Simulation summary

Si-CH<sub>3</sub>-terminated amorphous SiO<sub>2</sub> (4.1 groups per nm²), reaction Hf(NEtMe)4 → Hf(NEtMe)3* + NEtMe* (opening one of the surface's Si-O bonds; Hf(NEtMe)4 = tetrakis(ethylmethylamido)hafnium), 1.45 nm² slab cell, gas phase at 10 Pa
functional: transition-state theory on r²SCAN+rVV10
remark: this method missed its lab check on sticking probabilities; a lower path may exist; may include the release of crowding strain; one patch of a glass that a learned potential made; the saddle covers only part of the step; the slab may have a lower form
log10 of the net turnover frequency in s⁻¹ at 150 °C, neglecting competing reactions: -19.1
log10 of the net turnover frequency in s⁻¹ at 250 °C, neglecting competing reactions: -17.0
log10 of the net turnover frequency in s⁻¹ at 350 °C, neglecting competing reactions: -15.6
log10 of the net turnover frequency in s⁻¹ at 450 °C, neglecting competing reactions: -15.0

amorphous HfO2 with 6.7 OH per nm², reaction [C2H5O]* + Hf(NEtMe)4 → NEtMe* + [C2H5O]Hf(NEtMe)3 (Hf(NEtMe)4 = tetrakis(ethylmethylamido)hafnium) at a full inhibitor layer of ethanol (bound by EtOH + OH* → C2H5O* + H2O; 5.9 per nm²), less one molecule per cell,, 1.19 nm² cell, gas at 10 Pa
functional: transition-state theory on ωB97M-V//r²SCAN+rVV10
remark: not checked against measurements; crowded by its periodic images; from a constrained structure, not a true saddle; one patch of a glass that a learned potential made; the separated products may be too high; with estimated vibrations
log10 of the net turnover frequency in s⁻¹ at 150 °C, neglecting competing reactions: -15.3
log10 of the net turnover frequency in s⁻¹ at 250 °C, neglecting competing reactions: -13.3
log10 of the net turnover frequency in s⁻¹ at 350 °C, neglecting competing reactions: -11.9

TiN(111) with a full monolayer of O at the next-layer N lattice sites and 1/3 ML H bonded to O, reaction O-H* + Mo(C6H6)2 → O-Mo(C6H6)(C6H6·H)*, 0.93 nm² slab cell, gas phase at 10 Pa
functional: transition-state theory on r²SCAN+rVV10
remark: this method missed its lab check on sticking probabilities; a lower path may exist; a structure isn't fully relaxed; the path was followed in a higher electronic state; the product can fall back, so it assumes a further step that takes 1 s; with estimated vibrations
log10 of the net turnover frequency in s⁻¹ at 150 °C, neglecting competing reactions: -14.9
log10 of the net turnover frequency in s⁻¹ at 250 °C, neglecting competing reactions: -14.4
log10 of the net turnover frequency in s⁻¹ at 350 °C, neglecting competing reactions: -14.0
log10 of the net turnover frequency in s⁻¹ at 450 °C, neglecting competing reactions: -13.7

clean Cu(111) surface, reaction Ru(EtCp)2 → C14H17Ru* + H* (by C-H scission; Ru(EtCp)2 = bis(ethylcyclopentadienyl)ruthenium) at a full inhibitor layer of p-toluidine (bound by toluidine → C7H8N* + ½ H2; 4.0 per nm²), less one molecule per cell,, 1.48 nm² slab cell, gas phase at 10 Pa
functional: transition-state theory on r²SCAN+rVV10
remark: not checked against measurements; an unconfirmed saddle; assumes that the H is carried off; the inhibitors move aside, over an unknown barrier; with estimated vibrations
log10 of the net turnover frequency in s⁻¹ at 150 °C, neglecting competing reactions: -4.1
log10 of the net turnover frequency in s⁻¹ at 250 °C, neglecting competing reactions: -3.4
log10 of the net turnover frequency in s⁻¹ at 350 °C, neglecting competing reactions: -2.9

bare C54-TiSi2(001), reaction MoCl5 → MoCl4* + Cl* at a full inhibitor layer of aniline (bound by aniline → C6H6N* + H*; 4.5 per nm²), 1.57 nm² cell, gas at 10 Pa
functional: transition-state theory on r²SCAN+rVV10
remark: not checked against measurements; from a constrained structure, not a true saddle; other bonds change too; the adsorbed precursor is ionized, so this holds only at about one per cell; the inhibitors move aside, over an unknown barrier; the product can fall back, so it assumes a further step that takes 1 s; the slab has a lower form; the top may be a constrained point on the way into the layer; with estimated vibrations
log10 of the net turnover frequency in s⁻¹ at 250 °C, neglecting competing reactions: -17.4
log10 of the net turnover frequency in s⁻¹ at 400 °C, neglecting competing reactions: -14.0

Ge(100)-(2×1) with H-Ge-Ge-H surface dimers (one H per dimer atom), reaction Ge-H* + Si2H6 → Ge-SiH2(SiH3)* + H2, 1.28 nm² slab cell, gas phase at 10 Pa
functional: transition-state theory on rev-vdW-DF2//r²SCAN+rVV10
remark: this method missed its lab check on sticking probabilities; other bonds change too
log10 of the net turnover frequency in s⁻¹ at 150 °C, neglecting competing reactions: -12.9
log10 of the net turnover frequency in s⁻¹ at 250 °C, neglecting competing reactions: -10.1
log10 of the net turnover frequency in s⁻¹ at 350 °C, neglecting competing reactions: -8.1
log10 of the net turnover frequency in s⁻¹ at 450 °C, neglecting competing reactions: -6.7

Si0.5Ge0.5(100)-(2×1), with one H on each dimer atom, reaction Ge-H* + B2H6 → Ge-B2H5* + H2, 1.22 nm² cell, gas at 10 Pa
functional: transition-state theory on optB88-vdW//r²SCAN+rVV10
remark: r2SCAN+rVV10 missed its lab check on sticking probabilities; one random arrangement of the alloy; other bonds change too
log10 of the net turnover frequency in s⁻¹ at 150 °C, neglecting competing reactions: -10.5
log10 of the net turnover frequency in s⁻¹ at 250 °C, neglecting competing reactions: -8.1
log10 of the net turnover frequency in s⁻¹ at 350 °C, neglecting competing reactions: -6.5
log10 of the net turnover frequency in s⁻¹ at 450 °C, neglecting competing reactions: -5.2

β-Si3N4(0001) with 6.0 OH and 6.0 NH per nm², carrying the product of O-H* + RuCpEt(CO)2 → O-Ru(C5H5)(CO)2* + C2H6, reaction Ru(C5H5)(CO)2* + H2 → RuH(CO)2* + CpH, 1.50 nm² slab cell, gas phase at 10 Pa
functional: transition-state theory on ωB97M-V//r²SCAN+rVV10
remark: not checked against measurements; a lower path may exist; the slab has a lower form; with estimated vibrations
log10 of the net turnover frequency in s⁻¹ at 150 °C, neglecting competing reactions: -22.1
log10 of the net turnover frequency in s⁻¹ at 250 °C, neglecting competing reactions: -17.2
log10 of the net turnover frequency in s⁻¹ at 350 °C, neglecting competing reactions: -13.8
log10 of the net turnover frequency in s⁻¹ at 450 °C, neglecting competing reactions: -11.4

clean NiSi(010) facet (space group No. 62 in the Pnma setting, shortest lattice vector b), reaction Hf(NMe2)4 → Hf(NMe2)3* + NMe2* (Hf(NMe2)4 = tetrakis(dimethylamido)hafnium) at a full inhibitor layer of butanethiol (bound by BuSH → C4H9S* + H*; 4.4 per nm²), 1.13 nm² slab cell, gas phase at 10 Pa
functional: transition-state theory on rev-vdW-DF2//r²SCAN+rVV10
remark: not checked against measurements; crowded by its periodic images; from a constrained structure, not a true saddle; the final products' energy is unknown; the slab has a lower form; with estimated vibrations
log10 of the net turnover frequency in s⁻¹ at 150 °C, neglecting competing reactions: -56.4
log10 of the net turnover frequency in s⁻¹ at 250 °C, neglecting competing reactions: -47.0
log10 of the net turnover frequency in s⁻¹ at 350 °C, neglecting competing reactions: -40.5

clean Pt(111) surface, reaction [C6H7N]* + Ru(tmm)(CO)3 → [C6H7N]Ru(tmm)(CO)2* + CO (Ru(tmm)(CO)3 = tricarbonyl(trimethylenemethane)ruthenium) at a full inhibitor layer of aniline (bound by aniline → aniline*; 1.8 per nm²), 1.67 nm² slab cell, gas phase at 10 Pa
functional: transition-state theory on rev-vdW-DF2//r²SCAN+rVV10
remark: not checked against measurements; a spectator ligand has slipped on or left its metal; an unconfirmed saddle; the product can fall back, so it assumes a further step that takes 1 s; the separated products may be too high; with estimated vibrations
log10 of the net turnover frequency in s⁻¹ at 150 °C, neglecting competing reactions: -2.2
log10 of the net turnover frequency in s⁻¹ at 250 °C, neglecting competing reactions: -2.2
log10 of the net turnover frequency in s⁻¹ at 350 °C, neglecting competing reactions: -3.1

bare Ru(0001), reaction [C4H9S]* + TaCl5 → Cl* + [C4H9S]TaCl4 at a full inhibitor layer of butanethiol (bound by BuSH → C4H9S* + ½ H2; 5.7 per nm²), 1.57 nm² cell, gas at 10 Pa
functional: transition-state theory on r²SCAN+rVV10
remark: not checked against measurements; from a constrained structure, not a true saddle; the top may be a constrained point on the way into the layer; with estimated vibrations
log10 of the net turnover frequency in s⁻¹ at 250 °C, neglecting competing reactions: -15.9
log10 of the net turnover frequency in s⁻¹ at 400 °C, neglecting competing reactions: -12.6
log10 of the net turnover frequency in s⁻¹ at 550 °C, neglecting competing reactions: -10.5

amorphous TiO2 with 4.1 OH per nm², carrying the product of O-H* + Mo(NtBu)2(NMe2)2 → O-Mo(NtBu)2(NMe2)* + HNMe2, reaction Mo(NtBu)2(NMe2)* + H2 → MoH(NtBu)(NHtBu)(NMe2)* (with further changes of bonds), 1.46 nm² cell, gas at 10 Pa
functional: transition-state theory on optB88-vdW//r²SCAN+rVV10
remark: not checked against measurements; one patch of a glass that a learned potential made; other bonds change too; the precursor's own reaction is doubtful; the product can fall back, so it assumes a further step that takes 1 s; with estimated vibrations
log10 of the net turnover frequency in s⁻¹ at 150 °C, neglecting competing reactions: -4.7
log10 of the net turnover frequency in s⁻¹ at 250 °C, neglecting competing reactions: -4.3
log10 of the net turnover frequency in s⁻¹ at 350 °C, neglecting competing reactions: -5.4
log10 of the net turnover frequency in s⁻¹ at 450 °C, neglecting competing reactions: -6.3

amorphous Si<sub>2</sub>N<sub>2</sub>O functionalized with NH<sub>2</sub> at 1.7/nm², OH at 3.4/nm² and NH at 3.4/nm², reaction N-H* + RuCp2 → N-Ru(C5H5)* + CpH (RuCp2 = bis(cyclopentadienyl)ruthenium), 1.18 nm² slab cell, gas phase at 10 Pa
functional: transition-state theory on ωB97M-V//r²SCAN+rVV10
remark: r2SCAN+rVV10 missed its lab check on sticking probabilities; its edge-sharing tetrahedra may be unusually reactive; one patch of a glass that a learned potential made; the product can fall back, so it assumes a further step that takes 1 s; the slab has a lower form; with estimated vibrations
log10 of the net turnover frequency in s⁻¹ at 150 °C, neglecting competing reactions: -26.3
log10 of the net turnover frequency in s⁻¹ at 250 °C, neglecting competing reactions: -20.3
log10 of the net turnover frequency in s⁻¹ at 350 °C, neglecting competing reactions: -16.3
log10 of the net turnover frequency in s⁻¹ at 450 °C, neglecting competing reactions: -13.6

amorphous Al2O3 with 7.2 OH per nm², reaction O-H* + ZnEt2 → O-ZnEt* + C2H6 (ZnEt2 = diethylzinc) at a full inhibitor layer of aniline (bound by aniline + OH* → C6H6N* + H2O; 4.5 per nm²), less one molecule per cell,, 1.11 nm² cell, gas at 10 Pa
functional: transition-state theory on optB88-vdW//r²SCAN+rVV10
remark: not checked against measurements; crowded by its periodic images; one patch of a glass that a learned potential made; the slab has a lower form; with estimated vibrations
log10 of the net turnover frequency in s⁻¹ at 150 °C, neglecting competing reactions: -5.3
log10 of the net turnover frequency in s⁻¹ at 250 °C, neglecting competing reactions: -4.7
log10 of the net turnover frequency in s⁻¹ at 350 °C, neglecting competing reactions: -4.2

bare W(110), reaction Hf(MeCp)2Me2 → Hf(MeCp)Me2* + MeCp* (Hf(MeCp)2Me2 = dimethylbis(methylcyclopentadienyl)hafnium) at a full inhibitor layer of acetylacetone (enol) (bound by Hacac → C5H7O2* + ½ H2; 2.7 per nm²), 1.48 nm² cell, gas at 10 Pa
functional: transition-state theory on rev-vdW-DF2//r²SCAN+rVV10
remark: not checked against measurements; from a constrained structure, not a true saddle; the final products' energy is unknown; the inhibitors move aside, over an unknown barrier; with estimated vibrations
log10 of the net turnover frequency in s⁻¹ at 150 °C, neglecting competing reactions: -82.1
log10 of the net turnover frequency in s⁻¹ at 250 °C, neglecting competing reactions: -67.0
log10 of the net turnover frequency in s⁻¹ at 350 °C, neglecting competing reactions: -56.7

amorphous MoO3 with 4.1 OH per nm² (a model of molybdenum's native oxide), reaction C6H11* + H2O → C6H12O + H* at a full inhibitor layer of 3-hexyne (bound by hexyne + H* → C6H11*; 2.7 per nm²), 1.46 nm² cell, gas at 10 Pa
functional: transition-state theory on HSE06-D3(BJ)//r²SCAN+rVV10
remark: r2SCAN+rVV10 missed its lab check on layers' densities and losses; a higher saddle may lie on the way; an unconfirmed saddle; one patch of a glass that a learned potential made; the loss may only thin the layer; with estimated vibrations
log10 of the net turnover frequency in s⁻¹ at 150 °C, neglecting competing reactions: -11.4
log10 of the net turnover frequency in s⁻¹ at 250 °C, neglecting competing reactions: -9.0
log10 of the net turnover frequency in s⁻¹ at 350 °C, neglecting competing reactions: -7.3
log10 of the net turnover frequency in s⁻¹ at 450 °C, neglecting competing reactions: -6.1

hydroxylated m-ZrO<sub>2</sub>(-111) with 4.5 × 10¹⁴ bridging OH/cm², reaction O-H* + Ru(EtCp)(dmpd) → O-Ru(dmpd)* + EtCpH (Ru(EtCp)(dmpd) = (2,4-dimethylpentadienyl)(ethylcyclopentadienyl)ruthenium), 1.33 nm² slab cell, gas phase at 10 Pa
functional: transition-state theory on rev-vdW-DF2//r²SCAN+rVV10
remark: this method missed its lab check on sticking probabilities; crowded by its periodic images
log10 of the net turnover frequency in s⁻¹ at 150 °C, neglecting competing reactions: -14.7
log10 of the net turnover frequency in s⁻¹ at 250 °C, neglecting competing reactions: -10.9
log10 of the net turnover frequency in s⁻¹ at 350 °C, neglecting competing reactions: -8.4
log10 of the net turnover frequency in s⁻¹ at 450 °C, neglecting competing reactions: -6.8

bare cubic TaN(100), distorted, reaction BuSH → SH* + C4H9* (BuSH = butanethiol), 1.54 nm² slab cell, gas phase at 10 Pa
functional: transition-state theory on rev-vdW-DF2//r²SCAN+rVV10
remark: this method missed its lab check on sticking probabilities; a structure isn't fully relaxed; its electronic state is in doubt; the ideal slab's distortion is peculiar to this cell; with estimated vibrations
log10 of the net turnover frequency in s⁻¹ at 150 °C, neglecting competing reactions: 3.3
log10 of the net turnover frequency in s⁻¹ at 250 °C, neglecting competing reactions: 2.8
log10 of the net turnover frequency in s⁻¹ at 350 °C, neglecting competing reactions: 2.3
log10 of the net turnover frequency in s⁻¹ at 450 °C, neglecting competing reactions: 1.9

Si(110):H with one Si–H bond per top-layer atom, reaction Si-H* + Si3H8 → Si-SiH3* + SiH3(SiH3), 1.25 nm² slab cell, gas phase at 10 Pa
functional: transition-state theory on optB88-vdW//r²SCAN+rVV10
remark: r2SCAN+rVV10 missed its lab check on sticking probabilities
log10 of the net turnover frequency in s⁻¹ at 150 °C, neglecting competing reactions: -24.5
log10 of the net turnover frequency in s⁻¹ at 250 °C, neglecting competing reactions: -19.9
log10 of the net turnover frequency in s⁻¹ at 350 °C, neglecting competing reactions: -16.8
log10 of the net turnover frequency in s⁻¹ at 450 °C, neglecting competing reactions: -14.5

hydroxyl-covered wurtzite ZnO(0001) (bridging OH coverage 5.6 nm⁻²), reaction O-[C3H9Si]* + MoO2Cl2 → O-MoOCl2(O[C3H9Si])* at a full inhibitor layer of (dimethylamino)trimethylsilane (bound by SiMe3(NMe2) + H* → SiC3H9* + C2H7N; 2.8 per nm²), 1.44 nm² slab cell, gas phase at 10 Pa
functional: transition-state theory on r²SCAN+rVV10
remark: not checked against measurements; from a constrained structure, not a true saddle; other bonds change too; the polar slab has an unscreened field; the top may be a constrained point on the way into the layer; with estimated vibrations
log10 of the net turnover frequency in s⁻¹ at 250 °C, neglecting competing reactions: -8.5
log10 of the net turnover frequency in s⁻¹ at 400 °C, neglecting competing reactions: -6.9
log10 of the net turnover frequency in s⁻¹ at 550 °C, neglecting competing reactions: -6.0

wurtzite CoO(0001) with 5.7 bridging OH per nm² (a model of cobalt's native oxide), reaction C4H12NOSi* + H2 → C4H13NOSi + H* at a full inhibitor layer of bis(dimethylamino)dimethylsilane (bound by SiMe2(NMe2)2 + H* → SiC4H12N* + C2H7N; 2.8 per nm²), 1.40 nm² cell, gas at 10 Pa
functional: transition-state theory on rev-vdW-DF2//r²SCAN+rVV10
remark: r2SCAN+rVV10 missed its lab check on layers' densities and losses; this method nearly closes the oxide's gap
log10 of the net turnover frequency in s⁻¹ at 150 °C, neglecting competing reactions: -4.0
log10 of the net turnover frequency in s⁻¹ at 250 °C, neglecting competing reactions: -2.7
log10 of the net turnover frequency in s⁻¹ at 350 °C, neglecting competing reactions: -1.8
log10 of the net turnover frequency in s⁻¹ at 450 °C, neglecting competing reactions: -1.1

bare NiAl(110), reaction Hf(NEtMe)4 → C12H31HfN4* + H* (by C-H scission; Hf(NEtMe)4 = tetrakis(ethylmethylamido)hafnium), 0.92 nm² cell, gas at 10 Pa
functional: transition-state theory on r²SCAN+rVV10
remark: this method missed its lab check on sticking probabilities; assumes that the H is carried off; crowded by its periodic images; with estimated vibrations
log10 of the net turnover frequency in s⁻¹ at 150 °C, neglecting competing reactions: 4.1
log10 of the net turnover frequency in s⁻¹ at 250 °C, neglecting competing reactions: 4.1
log10 of the net turnover frequency in s⁻¹ at 350 °C, neglecting competing reactions: 4.0
log10 of the net turnover frequency in s⁻¹ at 450 °C, neglecting competing reactions: 3.7

hydroxylated rutile SnO<sub>2</sub>(110) with terminal and bridging OH at 4.7 and 4.7 per nm² respectively, reaction O-[C3H9Si]* + MoO2Cl2 → O-MoOCl2(O[C3H9Si])* at a full inhibitor layer of (dimethylamino)trimethylsilane (bound by SiMe3(NMe2) + H* → SiC3H9* + C2H7N; 2.3 per nm²), less one molecule per cell,, 1.29 nm² slab cell, gas phase at 10 Pa
functional: transition-state theory on r²SCAN+rVV10
remark: not checked against measurements; a structure isn't fully relaxed; from a constrained structure, not a true saddle; sensitive to the slab's thickness; the product can fall back, so it assumes a further step that takes 1 s; with estimated vibrations
log10 of the net turnover frequency in s⁻¹ at 250 °C, neglecting competing reactions: -8.9
log10 of the net turnover frequency in s⁻¹ at 400 °C, neglecting competing reactions: -7.3
log10 of the net turnover frequency in s⁻¹ at 550 °C, neglecting competing reactions: -8.1

amorphous WO<sub>3</sub> slab with a surface OH density of 4.1 per nm², modeling the native oxide on tungsten, reaction O-H* + MoO2Cl2 → O-MoO2Cl* + HCl at a full inhibitor layer of 3-hexyne (bound by hexyne + H* → C6H11*; 2.7 per nm²), 1.46 nm² slab cell, gas phase at 10 Pa
functional: transition-state theory on HSE06-D3(BJ)//r²SCAN+rVV10
remark: not checked against measurements; from a constrained structure, not a true saddle; one patch of a glass that a learned potential made; with estimated vibrations
log10 of the net turnover frequency in s⁻¹ at 250 °C, neglecting competing reactions: -12.8
log10 of the net turnover frequency in s⁻¹ at 400 °C, neglecting competing reactions: -10.1
log10 of the net turnover frequency in s⁻¹ at 550 °C, neglecting competing reactions: -8.4